According to r2SCAN, zinc tantalate (C2/m, #12) has an average distance from the Zn site to its 6 nearest neighbors of 2.213 Å.

At the r2SCAN level, ThZnLi2Te4 (P2/m, #10) shows an average distance from the Zn site to its 6 nearest neighbors of 2.993 Å.

At the r2SCAN level, Zn4PbS3Se2 (C2/m, #12) shows an average distance from the Zn site to its 6 nearest neighbors of 2.654 Å.

According to r2SCAN, zinc molybdenum oxide (P2/c, #13) has an average distance from the Zn site to its 6 nearest neighbors of 2.106 Å.

According to r2SCAN, ZnSn2Pb3Te6 (C2/m, #12) has an average distance from the Zn site to its 6 nearest neighbors of 2.991 Å.